HSE12 predicts that ordered Sn$_{0.1}$Si$_{0.7}$Ge$_{0.2}$ in #8 has a calculated VBM–CBM gap of 0.97 eV.
PBEsol+DMFT gives MgMnO$_3$ in #148 (remark: not the ground state) a calculated VBM–CBM gap of 2.45 eV.
DD-RSH-CAM predicts that strontium peroxide (SrO$_2$) in #15 has a calculated VBM–CBM gap of 7.35 eV.
HSE06 predicts that 2H delafossite cuprous aluminate ((11-20) in-plane biaxial strain of -2%) has a calculated VBM–CBM gap of 3.73 eV.
HSEsol gives KNaMg2Si4O10F2 in C2/m (-3% uniaxial strain along [100]) a calculated VBM–CBM gap of 7.18 eV.
HSE03 gives TiMo5IrAg in Pmm2 a calculated VBM–CBM gap of 0.00 eV.
rVV10 predicts that ordered GaTe$_{0.125}$Se$_{0.875}$ in #156 (uniaxially strained by -1.5% along [11-20]) has a calculated VBM–CBM gap of 0.17 eV.
evGW@r2SCAN predicts that HgAlAsSe in #160 has a calculated VBM–CBM gap of 1.22 eV.